Crystal & Space group & Case & Functional & Number of Li atoms inserted per formula unit \\
\hline
Si2Te3 & C2/m & element: Li & the filling of voids (r²SCAN) & 2 \\